* MnFeCoPd (Pmm2), with the lattice vectors of MnFeCoNi: DFT-PBEsol N(E) within ~0.4 eV of E_F 1.140 states/eV per atom, maximum spin magnetic moment on a single atom 2.080 μ_B
* Nb3TiO8 (Cmmm), uniaxially strained by -3% along [010]: DFT-r2SCAN N(E) within ~0.4 eV of E_F 0.429 states/eV per atom, E_strained − E_unstrained 16.07 meV/atom, tension-positive uniaxial stress -14.30 GPa
* titanium nickel stannide (Amm2): DFT (LDA) N(E) within ~0.4 eV of E_F 0.958 states/eV per atom, degree of spin polarisation around E_F 0.19 %, maximum spin magnetic moment on a single atom 0.239 μ_B
* B2 MnZn (Pm-3m), biaxial ε_∥ = +0.8%, (001) plane: PW91 N(E) within ~0.4 eV of E_F 0.618 states/eV per atom, maximum spin magnetic moment on a single atom 3.356 μ_B; vs experimental value: unstrained Mn0.50Zn0.50 (alloy, β1, CsCl type, Pm-3m): ordered moment = 3.4 μB (for Mn, canted, total Mn moment, neutron diffraction)
* Pd4GeSi (Pmc21): DFT-PBEsol N(E) within ~0.4 eV of E_F 0.208 states/eV per atom
* Al2B4N5As (P3m1), at a pressure of 6 GPa: PBE+D3(BJ) N(E) within ~0.4 eV of E_F 0.168 states/eV per atom
* Ru5Co (P-3m1), -1.5% biaxial strain in the (0001) plane: DFT-PBE N(E) within ~0.4 eV of E_F 0.967 states/eV per atom, degree of spin polarisation around E_F -4.06 %, maximum spin magnetic moment on a single atom 1.188 μ_B, E_strained − E_unstrained 12.94 meV/atom, mean biaxial stress (tension positive) -10.32 GPa
* Fe8Co7Ni (P4/mmm), biaxial ε_∥ = -3%, (001) plane: DFT-PBE N(E) within ~0.4 eV of E_F 0.834 states/eV per atom, degree of spin polarisation around E_F -59.67 %, maximum spin magnetic moment on a single atom 2.789 μ_B, mean biaxial stress (tension positive) -4.222 GPa
* Ta2NbN3 (Imm2), biaxial ε_∥ = +2.4%, (001) plane: DFT-r2SCAN N(E) within ~0.4 eV of E_F 0.121 states/eV per atom, mean biaxial stress (tension positive) 13.87 GPa
* Ti6C5N (C2/m): DFT-r2SCAN N(E) within ~0.4 eV of E_F 0.178 states/eV per atom
* ordered Ta0.25Nb0.75S2 (P-6m2): DFT-r2SCAN (remark: doubtful) N(E) within ~0.4 eV of E_F 0.641 states/eV per atom
* ordered MoGe0.5Si1.5 (Aem2): SCAN N(E) within ~0.4 eV of E_F 0.101 states/eV per atom